[PBE] CoFe₁₅ in No. 221: electronic DOS in a window of about ±0.4 eV centered on the Fermi energy = 0.875 states/eV per atom, degree of spin polarisation around EF = 25.89 %, maximum spin magnetic moment on a single atom = 2.250 μ_B
[LDA] AlGa₃Sb₄ in No. 38, +2% [010] uniaxial strain: E_strain = 2.748 meV/atom, axial stress under uniaxial loading (tensile positive) = 1.589 GPa
[GFN1-xTB (tight binding)] Mo₃S₄Se₄Ta in No. 156, -1% equibiaxial strain in (0001) (remark: doubtful: it relaxed to a cell whose proportions differ from the given one's by over 8%): computed band gap = 0.00 eV
[r²SCAN+D3(BJ)-ATM+SOC] cubic perovskite AlLaO₃, [110] axis strained by +3%, remaining dimensions unchanged: computed band gap = 3.76 eV; vs observed: unstrained AlLaO3 (amorphous): band gap 5.6 eV
[PBEsol] zinc-blende ZnS in F-43m, +1.5% uniaxial strain along [111]: E_strain = 1.490 meV/atom, axial stress under uniaxial loading (tensile positive) = 1.818 GPa
[PBEsol] As₂MgNa₂Zn in No. 115, -2% equibiaxial strain in (001) (remark: without LO-TO splitting): maximum zone-center phonon frequency (no LO-TO splitting) = 315 cm⁻¹
[PBE] AlCuI₄, two-dimensional (2D) nanosheet, in-plane strain: +1%, biaxial: wavenumber of the lowest-lying optical phonon at the Brillouin zone centre (negative if imaginary) = -42.35 cm⁻¹
[MACE-MPA-0 (machine-learned potential)] O₂Sc₂Se in No. 139 (remark: without LO-TO splitting): maximum zone-center phonon frequency (no LO-TO splitting) = 533 cm⁻¹
[rev-vdW-DF2] Sn2FeNbO6 in Pmm2, +1.6% uniaxial strain along [010], other dimensions held: net spin moment = 0.50 μB per atom
[PBEsol] HZO in No. 123 (remark: doubtful): average electron effective mass = 0.80 m₀
[PBEsol] Zn2BiNbN4 in Pm: cell parameter a = 5.330 angstrom, unit-cell parameter b = 3.181 angstrom, unit-cell parameter c = 6.188 angstrom, D_calc = 7.736 g/cm³, mean NN distance = 2.003 angstrom, ∠(a, c) of the conventional cell = 91.21 °
[PBEsol] NiAl2 in I4/mmm: electronic DOS in a window of about ±0.2 eV centered on the Fermi energy = 0.262 states/eV per atom, Fermi velocity averaged over the Fermi surface = 7.944 10⁵ m/s
[LDA] AsB₃GaN₃ in No. 8 (remark: doubtful: the gap is so narrow that the bands may be inverted): directionally averaged hole effective mass (harmonic mean) = 0.383 m₀
[PBEsol] LiV2O4 in Fd-3m, -3% uniaxial strain along [001]: electronic DOS in a window of about ±0.4 eV centered on the Fermi energy = 0.645 states/eV per atom, degree of spin polarisation around EF = 61.54 %, maximum spin magnetic moment on a single atom = 0.922 μ_B, E_strain = 3.944 meV/atom, axial stress under uniaxial loading (tensile positive) = -4.109 GPa
[PBE+D3] rock-salt cerium monosulfide (remark: doubtful): electronic DOS in a window of about ±0.2 eV centered on the Fermi energy = 2.376 states/eV per atom
[PBE] Al₃Ni₃YZr₂ in No. 44, +1.2% equibiaxial strain in (001): longest Ni bond length in the first coordination shell = 2.806 angstrom, εzz (z normal to the (001) plane) = -1.058 %
[PBE+U] HfO₆Pb₂Ti in No. 25, +1.6% equibiaxial strain in (001): average electron effective mass = 0.32 m₀
[PBE+D3(BJ)] titanium disulfide in No. 164, +1.5% [112̄0] uniaxial strain: Fermi velocity averaged over the Fermi surface = 3.232 10⁵ m/s, E_strain = 1.507 meV/atom, axial stress under uniaxial loading (tensile positive) = 2.004 GPa
[PBEsol] Ru4GeSi in P-6m2, at 4 GPa (remark: doubtful): net spin moment = 0.11 μB per atom
[PBE] Au₃RbSe₂ in No. 164, [0001] axis strained by +1.5%, remaining dimensions unchanged: E_strain = 0.146 meV/atom, axial stress under uniaxial loading (tensile positive) = 0.133 GPa
[AM05] potarite (PdHg) in P4/mmm: electronic DOS in a window of about ±0.2 eV centered on the Fermi energy = 0.247 states/eV per atom, Fermi velocity averaged over the Fermi surface = 10.48 10⁵ m/s
[HSE06@PBE] N₄PbSi₂ in No. 122, cell parameters taken from GeSi₂N₄: computed band gap = 2.93 eV
[r²SCAN] HfN₂Zr in No. 164, -0.75% [112̄0] uniaxial strain: computed band gap = 0.00 eV
[LAK] HfNa₂O₄V in No. 123: electronic DOS in a window of about ±0.2 eV centered on the Fermi energy = 0.223 states/eV per atom, degree of spin polarisation around EF = 70.22 %, maximum spin magnetic moment on a single atom = 2.257 μ_B